DFT results

Compound & Case & Functional & Remark & Result \\
\hline
α-cristobalite SiO2(101) surface with a single-silanol density of 4.9 nm⁻² & reaction O-SiH(NMe2)2* + H2O2 → O-Si(NMe2)2(OH)* + H2O (oxidant's insertion; following O-H* + SiH(NMe2)3 → O-SiH(NMe2)2* + HNMe2; the grafted Si is bonded to one O of the surface), 1.63 nm² slab cell & RPBE//r²SCAN+rVV10 & not checked against measurements & reactant adsorption energy (negative if bound) -0.16 eV; energy change on going from the separated reactants to the separated products -4.28 eV; energy change from the separated reactants to the separated products, at the energetically preferred site found -4.42 eV; reaction energy ΔE, separated reactants → adsorbed products (before desorption) -4.60 eV; E_des of the gaseous product 0.32 eV \\
a-InGaZnO4 at a low density of 5.24 g/cm³ & Ga atom (neighbours O at 1.84, 1.85 and 1.85 Å; nearest metal Ga at 2.77 Å; 1.82 Å from the defect) at an O vacancy (charge +1; the missing O was bonded to 2 Ga and 1 Zn; nearest metals Ga at 1.6 Å, Ga at 1.8 Å, Zn at 2.0 Å, Zn at 3.1 Å and Ga at 3.7 Å) & LAK on r²SCAN geometries & not checked against measurements; a learned potential made the glass; the isotropic part lacks core polarization; this form is never the stable one in HSE06 & Ga-69 isotropic HFCC 572 MHz; gallium-69 principal hyperfine value of least magnitude 516 MHz; intermediate-magnitude ⁶⁹Ga A-tensor principal component 519 MHz; ⁶⁹Ga hyperfine principal value (largest in magnitude) 680 MHz \\